Relaxed structures from a DFT study of CH3C(CH)CHC(CH2)CH3 adsorbed on Ru(10-15) precovered with 13.3 O per nm²

They can include metastable forms and reference structures, such as a clean host or a free molecule. Learned potentials proposed many of the starting structures, and made any amorphous part.

A slab (C7H10O18Ru80), relaxed in rev-vdW-DF2 with the first 40 atoms held:
115
Lattice="12.5651 0 0 -1.1695 10.7792 0 0 0 25" pbc="T T F"
Ru 6.883 0.747 6
Ru 6.591 3.442 6
Ru 6.299 6.136 6
Ru 6.006 8.831 6
Ru 0.308 0.034 6.134
Ru 0.016 2.728 6.134
Ru -0.276 5.423 6.134
Ru -0.569 8.118 6.134
Ru 4.544 1.856 6.803
Ru 4.252 4.551 6.803
Ru 3.96 7.246 6.803
Ru 3.667 9.941 6.803
Ru 10.535 1.143 6.937
Ru 10.242 3.838 6.937
Ru 9.95 6.533 6.937
Ru 9.657 9.227 6.937
Ru 2.498 0.271 7.607
Ru 2.205 2.966 7.607
Ru 1.913 5.661 7.607
Ru 1.621 8.355 7.607
Ru 8.196 2.252 7.741
Ru 7.903 4.947 7.741
Ru 7.611 7.642 7.741
Ru 7.318 10.337 7.741
Ru 0.159 1.381 8.411
Ru -0.134 4.075 8.411
Ru -0.426 6.77 8.411
Ru -0.718 9.465 8.411
Ru 6.149 0.667 8.544
Ru 5.857 3.362 8.544
Ru 5.564 6.057 8.544
Ru 5.272 8.752 8.544
Ru 10.385 2.49 9.214
Ru 10.092 5.185 9.214
Ru 9.8 7.88 9.214
Ru 9.508 10.574 9.214
Ru 3.81 1.777 9.348
Ru 3.518 4.471 9.348
Ru 3.225 7.166 9.348
Ru 2.933 9.861 9.348
Ru 8.343 0.9 9.984
Ru 8.07 3.581 9.995
Ru 7.755 6.295 9.992
Ru 7.462 8.996 9.991
Ru 1.774 0.211 10.083
Ru 1.465 2.895 10.13
Ru 0.897 8.269 10.115
Ru 1.179 5.568 10.151
Ru 5.953 2.01 10.83
Ru 5.65 4.709 10.84
Ru 5.431 7.405 10.795
Ru 12.001 1.348 10.928
Ru 11.123 9.39 10.917
Ru 5.088 10.085 10.855
Ru 11.378 6.683 10.959
Ru 11.716 4.017 11.079
Ru 4 0.413 11.649
Ru 3.705 3.154 11.644
Ru 3.426 5.814 11.624
Ru 3.113 8.492 11.629
Ru 9.368 5.118 11.738
Ru 9.736 2.406 11.795
Ru 9.1 7.804 11.789
Ru 8.816 10.487 11.778
Ru 1.603 1.502 12.39
Ru 0.879 7.018 12.402
Ru 0.733 9.586 12.37
Ru 7.593 0.775 12.528
Ru 1.246 4.357 12.5
Ru 7.292 3.508 12.568
Ru 7 6.228 12.614
Ru 6.654 8.899 12.572
O 2.806 7.061 13.091
O 9.477 0.989 13.206
O 9.178 3.725 13.159
O 8.892 6.404 13.179
Ru 11.363 8.171 13.225
O 8.515 9.116 13.185
Ru 11.046 10.653 13.155
O 2.899 0.264 13.288
Ru 11.96 2.699 13.347
O 2.559 3.074 13.258
Ru 11.632 5.304 13.429
Ru 4.454 9.995 13.429
Ru 5.309 1.895 13.497
Ru 4.946 4.594 13.539
Ru 4.734 7.326 13.521
O 0.677 8.312 13.944
O 7.183 2.061 13.98
O 6.823 4.809 14.005
O 0.587 1.299 14.095
O 6.602 7.577 14.063
C 0.819 5.065 14.535
O 10.971 6.807 14.452
O 10.726 9.525 14.58
O 5.141 0.475 14.768
O 4.663 3.152 14.766
H 1.461 5.927 14.768
O 4.404 5.9 14.809
O 4.239 8.711 14.791
H 9.589 4.771 15.106
C 10.657 4.603 15.267
H 9.137 2.262 15.368
C 11.067 3.226 15.451
C 0.902 4.024 15.48
C -0.108 3.021 15.633
H 10.472 1.165 15.838
C 10.084 2.19 15.916
H 2.69 3.016 16.01
H 11.073 5.293 16.008
H 0.2 2.097 16.13
C 2.108 3.895 16.348
H 2.767 4.769 16.278
H 9.856 2.395 16.978
H 1.825 3.708 17.396

A slab (C7H10O18Ru80), relaxed in rev-vdW-DF2 with the first 40 atoms held:
115
Lattice="12.5651 0 0 -1.1695 10.7792 0 0 0 25" pbc="T T F"
Ru 6.883 0.747 6
Ru 6.591 3.442 6
Ru 6.299 6.136 6
Ru 6.006 8.831 6
Ru 0.308 0.034 6.134
Ru 0.016 2.728 6.134
Ru -0.276 5.423 6.134
Ru -0.569 8.118 6.134
Ru 4.544 1.856 6.803
Ru 4.252 4.551 6.803
Ru 3.96 7.246 6.803
Ru 3.667 9.941 6.803
Ru 10.535 1.143 6.937
Ru 10.242 3.838 6.937
Ru 9.95 6.533 6.937
Ru 9.657 9.227 6.937
Ru 2.498 0.271 7.607
Ru 2.205 2.966 7.607
Ru 1.913 5.661 7.607
Ru 1.621 8.355 7.607
Ru 8.196 2.252 7.741
Ru 7.903 4.947 7.741
Ru 7.611 7.642 7.741
Ru 7.318 10.337 7.741
Ru 0.159 1.381 8.411
Ru -0.134 4.075 8.411
Ru -0.426 6.77 8.411
Ru -0.718 9.465 8.411
Ru 6.149 0.667 8.544
Ru 5.857 3.362 8.544
Ru 5.564 6.057 8.544
Ru 5.272 8.752 8.544
Ru 10.385 2.49 9.214
Ru 10.092 5.185 9.214
Ru 9.8 7.88 9.214
Ru 9.508 10.574 9.214
Ru 3.81 1.777 9.348
Ru 3.518 4.471 9.348
Ru 3.225 7.166 9.348
Ru 2.933 9.861 9.348
Ru 8.362 0.9 10.018
Ru 8.064 3.604 10.015
Ru 7.777 6.29 10.008
Ru 7.467 8.999 10.007
Ru 1.758 0.187 10.136
Ru 1.466 2.895 10.106
Ru 1.184 5.551 10.133
Ru 0.881 8.278 10.132
Ru 5.984 2.002 10.77
Ru 5.681 4.707 10.776
Ru 5.405 7.393 10.779
Ru 5.093 10.095 10.795
Ru 11.987 1.296 10.925
Ru 11.388 6.689 10.933
Ru 11.133 9.39 10.928
Ru 11.73 4.009 10.953
Ru 4.017 0.544 11.605
Ru 3.767 3.057 11.617
Ru 3.455 5.892 11.601
Ru 3.197 8.417 11.629
Ru 9.674 2.363 11.704
Ru 9.364 5.189 11.725
Ru 9.075 7.733 11.752
Ru 8.771 10.571 11.778
Ru 1.517 1.463 12.428
Ru 0.9 6.986 12.398
Ru 7.584 0.842 12.545
Ru 7.005 6.21 12.546
Ru 7.297 3.514 12.587
Ru 1.186 4.218 12.559
Ru 6.696 8.9 12.585
Ru 0.591 9.589 12.647
O 2.583 9.831 12.942
O 3.144 4.405 12.99
O 9.232 3.729 13.069
O 2.842 7.081 13.135
O 8.578 9.104 13.081
O 3.413 1.816 13.19
Ru 11.839 2.607 13.169
Ru 12.176 0.064 13.253
Ru 11.637 5.352 13.327
Ru 11.312 7.902 13.295
O 9.791 6.56 13.378
O 10.423 0.991 13.468
Ru 5.088 4.609 13.515
Ru 5.373 1.966 13.568
Ru 4.768 7.326 13.693
Ru 4.461 10.021 13.659
O 1.399 0.249 14.044
O 7.296 2.148 14.026
O 6.994 4.851 14.014
O 6.704 7.512 14.016
O 0.547 8.136 14.041
O 6.39 10.268 14
O 10.636 9.318 14.375
C 0.767 5.024 14.46
H 1.409 5.849 14.8
O 5.201 0.682 14.911
O 4.64 5.786 14.902
O 4.266 8.649 14.958
C 0.958 3.771 15.089
C -0.159 2.863 15.274
C 10.86 4.834 15.269
H 9.801 5.117 15.255
H 9.016 2.767 15.41
C 11.086 3.393 15.36
H 2.591 2.444 15.565
H 3.014 4.191 15.636
H 0.05 1.889 15.728
H 10.175 1.463 15.793
C 2.226 3.452 15.82
C 9.976 2.538 15.891
H 11.434 5.434 15.99
H 2.003 3.44 16.902
H 9.862 2.778 16.964

A slab (C7H10O18Ru80), relaxed in rev-vdW-DF2 with the first 40 atoms held:
115
Lattice="12.5651 0 0 -1.1695 10.7792 0 0 0 25" pbc="T T F"
Ru 6.883 0.747 6
Ru 6.591 3.442 6
Ru 6.299 6.136 6
Ru 6.006 8.831 6
Ru 0.308 0.034 6.134
Ru 0.016 2.728 6.134
Ru -0.276 5.423 6.134
Ru -0.569 8.118 6.134
Ru 4.544 1.856 6.803
Ru 4.252 4.551 6.803
Ru 3.96 7.246 6.803
Ru 3.667 9.941 6.803
Ru 10.535 1.143 6.937
Ru 10.242 3.838 6.937
Ru 9.95 6.533 6.937
Ru 9.657 9.227 6.937
Ru 2.498 0.271 7.607
Ru 2.205 2.966 7.607
Ru 1.913 5.661 7.607
Ru 1.621 8.355 7.607
Ru 8.196 2.252 7.741
Ru 7.903 4.947 7.741
Ru 7.611 7.642 7.741
Ru 7.318 10.337 7.741
Ru 0.159 1.381 8.411
Ru -0.134 4.075 8.411
Ru -0.426 6.77 8.411
Ru -0.718 9.465 8.411
Ru 6.149 0.667 8.544
Ru 5.857 3.362 8.544
Ru 5.564 6.057 8.544
Ru 5.272 8.752 8.544
Ru 10.385 2.49 9.214
Ru 10.092 5.185 9.214
Ru 9.8 7.88 9.214
Ru 9.508 10.574 9.214
Ru 3.81 1.777 9.348
Ru 3.518 4.471 9.348
Ru 3.225 7.166 9.348
Ru 2.933 9.861 9.348
Ru 8.354 0.909 10.016
Ru 8.055 3.594 9.994
Ru 7.781 6.299 10.011
Ru 7.459 8.989 9.986
Ru 1.761 0.19 10.117
Ru 1.47 2.902 10.112
Ru 1.184 5.547 10.142
Ru 0.883 8.276 10.128
Ru 5.972 1.991 10.784
Ru 5.703 4.731 10.772
Ru 5.386 7.377 10.797
Ru 5.111 10.117 10.788
Ru 11.992 1.305 10.902
Ru 11.732 4.028 10.995
Ru 11.337 6.673 10.967
Ru 11.145 9.378 10.953
Ru 4.028 0.395 11.626
Ru 3.759 3.19 11.63
Ru 3.471 5.743 11.6
Ru 3.187 8.583 11.626
Ru 9.677 2.36 11.719
Ru 9.359 5.151 11.676
Ru 9.072 7.753 11.714
Ru 8.764 10.555 11.776
Ru 1.508 1.452 12.409
Ru 0.857 6.984 12.42
Ru 7.599 0.84 12.55
Ru 7.313 3.528 12.583
Ru 1.198 4.211 12.601
Ru 7.07 6.213 12.564
Ru 6.71 8.909 12.579
Ru 0.609 9.583 12.661
O 2.848 7.092 12.973
O 3.439 1.784 13.059
O 9.25 3.759 13.084
O 3.148 4.397 13.141
O 8.592 9.068 13.098
O 2.603 9.822 13.12
Ru 12.173 0.031 13.191
Ru 11.865 2.581 13.173
Ru 11.269 7.918 13.248
O 10.392 1.005 13.411
Ru 5.385 1.979 13.535
Ru 11.566 5.281 13.461
Ru 5.109 4.628 13.552
Ru 4.747 7.336 13.647
Ru 4.503 10.03 13.719
O 1.399 0.246 14.029
O 7.307 2.161 14.019
O 7.022 4.862 14.021
O 6.684 7.517 13.999
O 0.56 8.12 14.048
O 6.435 10.275 14.015
O 10.57 6.63 14.437
O 10.599 9.393 14.367
C 0.722 4.998 14.543
O 5.219 0.731 14.914
O 4.65 5.838 14.901
H 1.3 5.868 14.883
O 4.296 8.63 14.971
C 1.053 3.749 15.111
C 0.083 2.67 15.235
C 10.834 4.352 15.32
H 9.748 4.484 15.29
C 11.267 2.964 15.389
H 9.327 2.018 15.515
H 2.859 2.643 15.529
H 0.462 1.706 15.587
H 3.013 4.418 15.765
H 10.691 0.923 15.897
C 2.34 3.559 15.857
C 10.324 1.955 15.973
H 11.295 5.006 16.072
H 2.095 3.41 16.924
H 10.203 2.204 17.043

A slab (C7H10O18Ru80), relaxed in rev-vdW-DF2 with the first 40 atoms held:
115
Lattice="12.5651 0 0 -1.1695 10.7792 0 0 0 25" pbc="T T F"
Ru 6.883 0.747 6
Ru 6.591 3.442 6
Ru 6.299 6.136 6
Ru 6.006 8.831 6
Ru 0.308 0.034 6.134
Ru 0.016 2.728 6.134
Ru -0.276 5.423 6.134
Ru -0.569 8.118 6.134
Ru 4.544 1.856 6.803
Ru 4.252 4.551 6.803
Ru 3.96 7.246 6.803
Ru 3.667 9.941 6.803
Ru 10.535 1.143 6.937
Ru 10.242 3.838 6.937
Ru 9.95 6.533 6.937
Ru 9.657 9.227 6.937
Ru 2.498 0.271 7.607
Ru 2.205 2.966 7.607
Ru 1.913 5.661 7.607
Ru 1.621 8.355 7.607
Ru 8.196 2.252 7.741
Ru 7.903 4.947 7.741
Ru 7.611 7.642 7.741
Ru 7.318 10.337 7.741
Ru 0.159 1.381 8.411
Ru -0.134 4.075 8.411
Ru -0.426 6.77 8.411
Ru -0.718 9.465 8.411
Ru 6.149 0.667 8.544
Ru 5.857 3.362 8.544
Ru 5.564 6.057 8.544
Ru 5.272 8.752 8.544
Ru 10.385 2.49 9.214
Ru 10.092 5.185 9.214
Ru 9.8 7.88 9.214
Ru 9.508 10.574 9.214
Ru 3.81 1.777 9.348
Ru 3.518 4.471 9.348
Ru 3.225 7.166 9.348
Ru 2.933 9.861 9.348
Ru 8.356 0.911 10.024
Ru 8.07 3.604 10.012
Ru 7.784 6.295 10.007
Ru 7.466 8.987 10.007
Ru 1.758 0.189 10.131
Ru 1.477 2.89 10.114
Ru 1.19 5.563 10.136
Ru 0.886 8.285 10.13
Ru 5.982 2.009 10.788
Ru 5.661 4.694 10.797
Ru 5.401 7.42 10.785
Ru 5.114 10.094 10.777
Ru 11.985 1.296 10.921
Ru 11.732 4.014 10.949
Ru 11.389 6.685 10.929
Ru 11.128 9.39 10.937
Ru 4.071 0.383 11.622
Ru 3.714 3.228 11.629
Ru 3.456 5.724 11.627
Ru 3.184 8.583 11.623
Ru 9.667 2.367 11.728
Ru 9.366 5.191 11.739
Ru 9.085 7.735 11.755
Ru 8.777 10.566 11.772
Ru 1.492 1.493 12.433
Ru 1.272 4.236 12.419
Ru 0.891 6.974 12.398
Ru 7.578 0.821 12.55
Ru 6.975 6.241 12.515
Ru 7.302 3.506 12.554
Ru 6.699 8.918 12.596
Ru 0.609 9.605 12.65
O 3.413 1.773 12.985
O 2.836 7.084 12.969
O 9.215 3.745 13.091
O 8.589 9.106 13.082
O 2.58 9.824 13.113
Ru 12.177 0.076 13.246
Ru 11.855 2.626 13.156
Ru 11.696 5.331 13.316
Ru 11.32 7.9 13.283
O 10.415 1.033 13.44
O 9.813 6.547 13.373
Ru 5.333 1.958 13.601
Ru 4.945 4.627 13.587
Ru 4.738 7.311 13.606
Ru 4.489 10.038 13.702
O 6.861 4.865 13.935
O 7.257 2.151 14.004
O 6.668 7.508 14.013
O 0.546 8.13 14.042
O 6.419 10.272 14.032
O 1.393 0.272 14.05
C 0.911 4.964 14.395
O 10.64 9.323 14.356
H 1.56 5.793 14.714
O 4.705 3.258 14.867
O 4.359 5.892 14.868
O 4.306 8.61 14.947
O 5.172 0.609 14.957
C 1.011 3.795 15.166
C -0.102 2.865 15.255
C 11.144 3.408 15.347
C 10.94 4.848 15.266
H 9.887 5.152 15.279
H 9.065 2.808 15.405
H 0.091 1.894 15.723
H 10.208 1.485 15.766
H 2.599 2.575 15.948
C 10.025 2.561 15.877
H 11.554 5.452 15.95
C 2.14 3.563 16.113
H 2.912 4.335 16.051
H 9.922 2.791 16.953
H 1.72 3.544 17.136

A slab (C7H10O18Ru80), relaxed in rev-vdW-DF2 with the first 40 atoms held:
115
Lattice="12.5651 0 0 -1.1695 10.7792 0 0 0 25" pbc="T T F"
Ru 6.883 0.747 6
Ru 6.591 3.442 6
Ru 6.299 6.136 6
Ru 6.006 8.831 6
Ru 0.308 0.034 6.134
Ru 0.016 2.728 6.134
Ru -0.276 5.423 6.134
Ru -0.569 8.118 6.134
Ru 4.544 1.856 6.803
Ru 4.252 4.551 6.803
Ru 3.96 7.246 6.803
Ru 3.667 9.941 6.803
Ru 10.535 1.143 6.937
Ru 10.242 3.838 6.937
Ru 9.95 6.533 6.937
Ru 9.657 9.227 6.937
Ru 2.498 0.271 7.607
Ru 2.205 2.966 7.607
Ru 1.913 5.661 7.607
Ru 1.621 8.355 7.607
Ru 8.196 2.252 7.741
Ru 7.903 4.947 7.741
Ru 7.611 7.642 7.741
Ru 7.318 10.337 7.741
Ru 0.159 1.381 8.411
Ru -0.134 4.075 8.411
Ru -0.426 6.77 8.411
Ru -0.718 9.465 8.411
Ru 6.149 0.667 8.544
Ru 5.857 3.362 8.544
Ru 5.564 6.057 8.544
Ru 5.272 8.752 8.544
Ru 10.385 2.49 9.214
Ru 10.092 5.185 9.214
Ru 9.8 7.88 9.214
Ru 9.508 10.574 9.214
Ru 3.81 1.777 9.348
Ru 3.518 4.471 9.348
Ru 3.225 7.166 9.348
Ru 2.933 9.861 9.348
Ru 8.343 0.9 9.984
Ru 8.07 3.581 9.995
Ru 7.755 6.295 9.992
Ru 7.462 8.996 9.991
Ru 1.774 0.211 10.083
Ru 1.465 2.895 10.13
Ru 0.897 8.269 10.115
Ru 1.179 5.568 10.151
Ru 5.953 2.01 10.83
Ru 5.65 4.709 10.84
Ru 5.431 7.406 10.795
Ru 12.001 1.348 10.928
Ru 11.123 9.39 10.917
Ru 5.088 10.085 10.855
Ru 11.378 6.683 10.959
Ru 11.716 4.017 11.079
Ru 4 0.413 11.649
Ru 3.705 3.154 11.644
Ru 3.426 5.814 11.624
Ru 3.113 8.492 11.629
Ru 9.368 5.118 11.738
Ru 9.736 2.406 11.795
Ru 9.1 7.804 11.789
Ru 8.816 10.488 11.778
Ru 1.603 1.503 12.391
Ru 0.88 7.019 12.402
Ru 0.732 9.586 12.37
Ru 7.593 0.775 12.528
Ru 1.246 4.357 12.5
Ru 7.292 3.508 12.568
Ru 7 6.228 12.614
Ru 6.654 8.899 12.572
O 2.806 7.061 13.092
O 9.478 0.989 13.205
O 9.179 3.725 13.159
O 8.892 6.405 13.179
Ru 11.363 8.171 13.225
O 8.515 9.116 13.185
Ru 11.046 10.653 13.155
O 2.898 0.265 13.288
Ru 11.96 2.699 13.347
O 2.559 3.074 13.258
Ru 11.632 5.304 13.429
Ru 4.454 9.995 13.429
Ru 5.309 1.895 13.497
Ru 4.946 4.594 13.539
Ru 4.734 7.326 13.521
O 0.677 8.312 13.944
O 7.183 2.061 13.98
O 6.823 4.809 14.005
O 0.586 1.3 14.097
O 6.602 7.577 14.063
C 0.821 5.066 14.535
O 10.971 6.808 14.451
O 10.727 9.525 14.581
O 5.14 0.475 14.768
O 4.664 3.152 14.766
H 1.463 5.928 14.767
O 4.404 5.901 14.809
O 4.238 8.712 14.791
H 9.589 4.77 15.106
C 10.657 4.603 15.268
H 9.14 2.261 15.367
C 11.069 3.228 15.452
C 0.903 4.027 15.482
C -0.106 3.023 15.634
H 10.477 1.165 15.838
C 10.087 2.19 15.916
H 2.698 3.028 16.004
H 11.072 5.294 16.008
H 0.203 2.099 16.131
C 2.109 3.899 16.35
H 2.763 4.777 16.286
H 9.857 2.394 16.978
H 1.828 3.701 17.396

A slab (O18Ru80), relaxed in rev-vdW-DF2 with the first 40 atoms held:
98
Lattice="12.5651 0 0 -1.1695 10.7792 0 0 0 25" pbc="T T F"
Ru 6.883 0.747 6
Ru 6.591 3.442 6
Ru 6.299 6.136 6
Ru 6.006 8.831 6
Ru 0.308 0.034 6.134
Ru 0.016 2.728 6.134
Ru -0.276 5.423 6.134
Ru -0.569 8.118 6.134
Ru 4.544 1.856 6.803
Ru 4.252 4.551 6.803
Ru 3.96 7.246 6.803
Ru 3.667 9.941 6.803
Ru 10.535 1.143 6.937
Ru 10.242 3.838 6.937
Ru 9.95 6.533 6.937
Ru 9.657 9.227 6.937
Ru 2.498 0.271 7.607
Ru 2.205 2.966 7.607
Ru 1.913 5.661 7.607
Ru 1.621 8.355 7.607
Ru 8.196 2.252 7.741
Ru 7.903 4.947 7.741
Ru 7.611 7.642 7.741
Ru 7.318 10.337 7.741
Ru 0.159 1.381 8.411
Ru -0.134 4.075 8.411
Ru -0.426 6.77 8.411
Ru -0.718 9.465 8.411
Ru 6.149 0.667 8.544
Ru 5.857 3.362 8.544
Ru 5.564 6.057 8.544
Ru 5.272 8.752 8.544
Ru 10.385 2.49 9.214
Ru 10.092 5.185 9.214
Ru 9.8 7.88 9.214
Ru 9.508 10.574 9.214
Ru 3.81 1.777 9.348
Ru 3.518 4.471 9.348
Ru 3.225 7.166 9.348
Ru 2.933 9.861 9.348
Ru 8.357 0.902 10.019
Ru 8.07 3.606 10.027
Ru 7.775 6.293 10.016
Ru 7.468 8.991 10.011
Ru 1.763 0.188 10.132
Ru 1.468 2.909 10.114
Ru 1.184 5.563 10.117
Ru 0.879 8.277 10.124
Ru 5.992 2.017 10.776
Ru 5.684 4.703 10.783
Ru 5.404 7.392 10.782
Ru 5.094 10.098 10.797
Ru 11.99 1.292 10.927
Ru 11.724 4 10.924
Ru 11.397 6.7 10.927
Ru 11.149 9.392 10.924
Ru 4.029 0.55 11.616
Ru 3.441 5.854 11.627
Ru 3.201 8.421 11.633
Ru 9.679 2.347 11.731
Ru 3.756 3.092 11.656
Ru 9.372 5.168 11.727
Ru 9.075 7.733 11.77
Ru 8.772 10.559 11.77
Ru 1.523 1.502 12.448
Ru 1.224 4.227 12.425
Ru 0.919 6.945 12.447
Ru 7.592 0.842 12.548
Ru 7.005 6.199 12.547
Ru 7.351 3.52 12.612
Ru 6.698 8.899 12.584
Ru 0.602 9.611 12.638
O 2.589 9.831 12.941
Ru 11.893 2.652 13.088
O 9.341 3.741 13.127
O 3.092 4.398 13.123
Ru 11.591 5.354 13.089
O 2.828 7.076 13.133
O 8.579 9.109 13.085
O 3.421 1.804 13.184
Ru 12.181 0.099 13.265
Ru 11.328 7.91 13.269
O 10.448 1.099 13.453
Ru 5.08 4.609 13.543
O 9.854 6.562 13.46
Ru 5.393 1.97 13.579
Ru 4.759 7.328 13.702
Ru 4.462 10.023 13.67
O 1.401 0.256 14.041
O 7.31 2.148 14.034
O 6.985 4.849 14.021
O 6.692 7.508 14.009
O 0.545 8.14 14.039
O 6.389 10.265 13.999
O 10.63 9.338 14.336
O 5.199 0.687 14.908
O 4.638 5.796 14.906
O 4.263 8.648 14.962
